Calculated properties

formula & system & functional & remark & ¹⁷O C_Q [MHz] \\
\hline
underdense amorphous InGaZnO4 of density 4.75 g/cm³ & O atom (bonded to 1 In and 2 Zn; 3.43 Å from the defect) at an O vacancy (charge 0; the missing O was bonded to 1 In, 1 Ga and 1 Zn; nearest metals In at 1.5 Å, Zn at 1.7 Å, Ga at 2.7 Å, Zn at 2.9 Å and Zn at 3.5 Å) & HSE06 on r2SCAN geometries & such values missed their lab check; a learned potential made the glass; includes a lasting rearrangement of the glass; the sign means little, as η is near 1 & 4.92 \\